Calculated properties

MgNbCu4 (space group F-43m) by PBEsol (remark: without LO-TO splitting) → highest optical phonon frequency at Γ 343 1/cm
Lu2In2GaN5 (space group R-3m) by PBEsol (remark: without LO-TO splitting) → highest optical phonon frequency at Γ 584 1/cm
C (space group R-3m), +3.6% shear strain between [1-100] and [0001] by r²SCAN+rVV10 (remark: doubtful: the k-mesh, or the interpolation on it, may be too coarse; without LO-TO splitting) → highest optical phonon frequency at Γ 1613 1/cm; vs experimental value: unstrained C (diamond, Fd-3m): highest zone-centre phonon 1332.3 cm⁻¹ (triply degenerate, only first-order mode, Raman)
Nb5Mo (space group Cmmm) by HSE06 (remark: without LO-TO splitting) → highest optical phonon frequency at Γ 245 1/cm